3C-SiC (F-43m) containing 3.0×10²¹ cm⁻³ of substitutional In_C (6.25% of the C sublattice), periodic neutral impurities, r2SCAN lattice of the undoped host, spin-orbit coupling neglected; LAK on r2SCAN geometries (remark: not checked against measurements; the valence band edge is ill-defined); doping-induced energy shift of the lowest VBM sublevel, majority spin: -0.581 eV; spectral wt. (lowest VB-edge sublevel, maj. spin): 66 %; ΔE_VBM (doped − undoped, 2nd-lowest sublevel, maj. spin): 1.834 eV; majority-spin spectral weight of the second-lowest VBM sublevel: 25 %
gaseous V(S2CNEt2)3, from the crystal with space group P21/c, 4 formula units per primitive cell; r2SCAN on an unrelaxed geometry taken from a crystal; ΔE(S = 1 → S = 0): 138 kJ mol⁻¹
α-cristobalite SiO₂(101) at a hydroxyl coverage of 4.9 nm⁻² (one OH per silanol Si), reaction O-AlEt(OH)* + H2O → O-Al(OH)2* + C2H6 (co-reactant's ligand exchange; following O-H* + AlEt3 → O-AlEt2* + C2H6 and then O-AlEt2* + H2O → O-AlEt(OH)* + C2H6; the grafted Al is bonded to one O and one OH of the surface), lateral cell size 1.63 nm²; r2SCAN+rVV10 (remark: this method missed its lab check on barriers); barrier height ΔE‡ referenced to the adsorbed reactant state: 1.30 eV; transition-state energy relative to the separated reactants: 0.19 eV; backward activation energy from the adsorbed product complex: 2.04 eV
antipolar Pbca-ZrO₂ with 12.5% of the host cations replaced by yttrium and 3.12% of the oxygen sites left vacant to compensate, in-plane lattice fixed to the polar phase's (111) plane at +2% biaxial strain, most stable orientation of this phase, one Zr₂₈Y₄O₆₂ special quasirandom structure; HSE06 on r2SCAN+rVV10 geometries (remark: not checked against measurements; the polar phase is strongly distorted; a more distorted form of the stress-free polar phase is lower); HOMO offset relative to the polar Pca2_1 film, with levels aligned at the anions: -0.06 eV; E_CBM − E_CBM(polar Pca21 film), aligned at the anions: 0.18 eV